First-principles data

As2S3 (P2_1/m), lattice fixed to that of Sb2S3 | r2SCAN+D4 | electron effective mass 0.15 m0
YTaIr2Sb2 (Pmn2_1) | DFT (r2SCAN) | electron effective mass 0.71 m0
Pb2Cd3Se3Te2 (R3m) | DFT (PBEsol) | electron effective mass 0.24 m0
C2H12B2N2 (P2_1/c) | DFT (r2SCAN) (remark: doubtful) | electron effective mass 1.26 m0
GeSiO4 (Fdd2), [001] axis strained uniaxially by -1.5% | DFT (r2SCAN) | electron effective mass 0.50 m0
C6H4F8N2O6 (P-1), external pressure of 0.5 GPa | r2SCAN+D3(BJ) (remark: doubtful) | electron effective mass 8.25 m0
AuPbSeF (P4/nmm), lattice fixed to that of AgPbSeF | hybrid DFT (HSE06) | electron effective mass 0.32 m0
RbLaS2 (R-3m) | MS2 | electron effective mass 0.66 m0
BTe (Fmm2), +1.12% shear strain between [010] and [100] | hybrid DFT (HSE06) (remark: doubtful) | electron effective mass 0.36 m0
In2AlP2As (Cm) | hybrid DFT (HSE06) | electron effective mass 0.11 m0
ScTaN2O (P4mm), external pressure of 10 GPa | HSE12s+SOC | electron effective mass 0.28 m0
NaCaCoH6 (F-43m), lattice fixed to that of NaSrCoH6 | optB88-vdW | electron effective mass 0.74 m0
SrBa2Te3 (P-3m1) | hybrid DFT (HSE06) | electron effective mass 0.36 m0
In2O3 (C2/m), (001) biaxial strain, ε = -1.5% | DFT (PBEsol) | electron effective mass 0.13 m0 [measured: unstrained In2O3 (Ia-3): electron mass 0.3 m_e (density-of-states)]
ZnO (P3m1), [11-20] axis strained uniaxially by +2.4% | DFT (r2SCAN) | electron effective mass 0.18 m0 [measured: unstrained ZnO (P63mc): electron mass 0.24 m_e (298 K)]
Li2SiTeO6 (R3) | hybrid DFT (HSE06) | electron effective mass 0.64 m0